Simulation summary

AgVNO5 in P21/c was studied in r²SCAN+U+rVV10, where its volume equals 13.4 Å³ per atom.

Ag3InHfO5 in P31m was studied in r²SCAN, where its volume equals 14.9 Å³ per atom.

bismuth sulfide (Bi2S5) in P63/mmc was studied in r²SCAN+rVV10, where its volume equals 24.4 Å³ per atom.

Within r²SCAN+U, magnesium titanium oxide (MgTi3O4) in Cm is found to have a volume of 10.7 Å³ per atom.